We ran r2SCAN on ScMnPt2 (space group P4/mmm) and found that its formation energy from the elements is -1.0 eV per atom.

When Heusler AlCo2Nb (pressurized to 2 GPa) is calculated with GAM, the volume per atom is 13 A^3/atom.

We ran r2SCAN on tetragonal Au3Ni12Co (space group P4/mmm, tetragonal) and found that its bulk modulus is 199 GPa.

We ran MS-B86bl on MnH2 (space group I4/mmm) (remark: not the ground state) and found that its magnetic moment per atom is 0.0 μ_B/atom.

When tetragonal Zn2MnBa2As2O2 (space group I4/mmm, tetragonal) (FM) is calculated with HSE06, the highest spin magnetic moment among all atomic sites is 4.471 μB.

When orthorhombic AlPd3Ag5 (space group Imm2, orthorhombic) is calculated with r2SCAN, the electronic density of states near the Fermi level (within about 0.2 eV) is 0.276 states/eV per atom.

We ran PBEsol on Al5Ga3N8 (space group C222) and found that its median of the optical transition energies is 8.305 eV.

We ran r2SCAN on tetragonal Sn2AuNi9 (space group P4/mmm, tetragonal) (same cell size and shape as Ni9InSn2) and found that its magnetic moment per atom is 0.2 μ_B/atom.